Simulation summary

AMSET without the carriers' screening of phonons (r2SCAN's bands fitted to HSE06's, with spin-orbit coupling) predicts that β′-MoO3 [P21/c] (temperature: 900, bands: hse06, carriers: electrons, doping: 19) has a Seebeck coefficient calculated with AMSET at 900 K and an electron concentration of 10¹⁹ cm⁻³ of -464 μV/K, an AMSET power factor at 900 K and optimal electron doping of 7.1 μW/(cm K²), an n-type PF_max at 900 K (AMSET, best axis) of 14.9 μW/(cm K²), an n-type power factor anisotropy at 900 K (AMSET, best-axis peak over worst-axis value at the same doping) of 4.8 and a peak dimensionless figure of merit for electron carriers at 900 K with an assumed phonon thermal conductivity κ_ph of 0.46.
AMSET without the carriers' screening of phonons (r2SCAN's bands fitted to HSE06's, with spin-orbit coupling) predicts that BaLa2ZnTe5 [I4/mcm] (temperature: 900, bands: hse06, carriers: electrons, doping: 19) has a Seebeck coefficient calculated with AMSET at 900 K and an electron concentration of 10¹⁹ cm⁻³ of -347 μV/K, an AMSET power factor at 900 K and optimal electron doping of 3.4 μW/(cm K²), an n-type PF_max at 900 K (AMSET, best axis) of 5.2 μW/(cm K²), an n-type power factor anisotropy at 900 K (AMSET, best-axis peak over worst-axis value at the same doping) of 602.6 and a peak dimensionless figure of merit for electron carriers at 900 K with an assumed phonon thermal conductivity κ_ph of 0.24.